First-principles data

SrZnSi (space group P6₃/mmc) / DFT-r2SCAN / ratio of absorption cross-section to particle volume for a small sphere suspended in water at wavelengths of 400 to 700 nm 15 μm²/μm³ / ratio of absorption cross-section to particle volume for a small sphere suspended in water at wavelengths of 700 to 1350 nm 3.3 μm²/μm³
CaZrAs (space group I4/mmm) / DFT-r2SCAN / ratio of absorption cross-section to particle volume for a small sphere suspended in water at wavelengths of 400 to 700 nm 18 μm²/μm³ / ratio of absorption cross-section to particle volume for a small sphere suspended in water at wavelengths of 700 to 1350 nm 9.1 μm²/μm³
Hf₃Bi (space group Cmcm) / DFT-r2SCAN / ratio of absorption cross-section to particle volume for a small sphere suspended in water at wavelengths of 400 to 700 nm 12 μm²/μm³ / ratio of absorption cross-section to particle volume for a small sphere suspended in water at wavelengths of 700 to 1350 nm 5.2 μm²/μm³
NaPaSe₂ (space group R-3m) / r2SCAN+rVV10 / ratio of absorption cross-section to particle volume for a small sphere suspended in water at wavelengths of 400 to 700 nm 8.9 μm²/μm³ / ratio of absorption cross-section to particle volume for a small sphere suspended in water at wavelengths of 700 to 1350 nm 8.4 μm²/μm³